Computed values

- o-hafnium dioxide [#29], pair made of a Sr substitutional on Hf and a Ti substitutional on Hf (Sr(Hf)–Ti(Hf)), lowest-energy configuration for each charge state: HSE06 (remark: not checked against measurements) relaxation volume ΔV_rel of the -2 charge state, Fermi energy at the valence band edge 11.7 Å^3, defect relaxation volume in charge state -2 at E_F = E_CBM 8.8 Å^3, change in formation energy per unit tensile biaxial strain in the (001) plane for charge state -2 with the Fermi level at the valence band maximum -208 meV/%, slope of defect formation energy vs. tensile strain, uniaxial stress along [100], charge -2, Fermi level at the valence band edge -42 meV/%